Computed values

| formula | system | functional | remark | E_mix (reference: InGaO2 and NaGaO2 sheets of the same type) [meV atom⁻¹] |
|---|---|---|---|---|
| Ga3InNa2O6 | 2D sheet | DFT-PBE | doubtful: the cell and its end members may not have kept one structure | -100.1 |